AlGeLa [I4_1md, No. 109] / DFT (PBEsol) (remark: doubtful) / density of states within about 0.2 eV of the Fermi level 0.227 states/eV per atom
W2MoVS8 [Pmm2] / MACE-MPA-0 (machine-learned potential) (remark: doubtful: it includes the strain energy of another functional's geometry) / energy of formation -0.80 eV per atom
In4Se3S, sheet, +1% biaxial strain in its plane / DFT (PBE) / mean distance to the nearest neighbour 2.644 Å / height between the outermost atoms 5.384 Å / shortest distance from Se to its first shell of neighbours 2.681 Å / longest distance from Se to its first shell of neighbours 2.698 Å
CoCu [P-6m2, No. 187], +1.6% biaxial strain parallel to (10-10), zero out-of-plane strain / DFT (PBE) / net moment 0.80 μB per atom
Mo2NbTaW2 [Amm2, No. 38], under uniaxial strain of +1% in the [010] direction / DFT (PBEsol) / density of states within about 0.2 eV of the Fermi level 0.488 states/eV per atom / energy relative to the unstrained cell 1.434 meV/atom / uniaxial stress, positive in tension 2.770 GPa
Ge3Si [P3m1, No. 156], under uniaxial strain of +3.6% in the [11-20] direction, other dimensions fixed / GFN1-xTB (tight binding) / theoretical band gap 0.00 eV
AsClFeZn [Cm, No. 8], under biaxial strain of -2.4% in the (001) plane / PBE+D3(BJ) / longest distance from Cl to its first shell of neighbours 2.668 Å / strain normal to the (001) plane 2.687 %
AgPtRu2 [P3m1, No. 156], under biaxial strain of -1.5% in the (0001) plane / r2SCAN meta-GGA / strain normal to the (0001) plane 1.149 %
alpha-Mg3Sb2 / DFT (PBEsol) (remark: doubtful: the gap is so narrow that the bands may be inverted) / mean electron mass 0.29 electron masses
AsIn2P [P-4m2, No. 115] / DFT (PBE) / volume 28.0 Å³ per atom
CdMgO4Pb2 [P4mm, No. 99] / PET-OMat-S (machine-learned potential) / volume 17.8 Å³ per atom
Au2In3Bi [R3m] / PET-OMAD-S (machine-learned potential) / volume 24.7 Å³ per atom